Simulation summary

Calculations on Co2PtSiGe (Amm2) (at 6 GPa) with DFT-PBEsol yield a volume of 13.4 Å³ per atom. With DFT-PBEsol, we obtain for Cu3Ag (No. 194) a density of states within about 0.2 eV of the Fermi level of 0.325 states/eV per atom. Calculations on C6H10Cl4N4Sn (P-1) (at 1 GPa) with HSE06+D3 yield a lattice constant a of 7.029 Å, a lattice constant b of 7.155 Å, a lattice constant c of 7.324 Å, a density of 2.055 g/cm³, a mean distance to the nearest neighbour of 1.283 Å and a shortest distance from H to its first shell of neighbours of 1.038 Å. Calculations on RuPtCuAl (No. 216) with DFT-HSE06 yield a theoretical band gap of 0.00 eV.